Computed values

[PBEsol] diffusion of the Mo vacancy along the coincidence interface of tetragonal MoSi2(110) with Ti-terminated TiN(111), matched at 4:9 surface cells, rotated by 0.1°, TiN strained by 0.9% and 0.6% (remark: the same calculation in r2SCAN missed its lab check; an idealized interface): segregation energy relative to the same defect in bulk MoSi₂ (negative = favourable) = -1.78 eV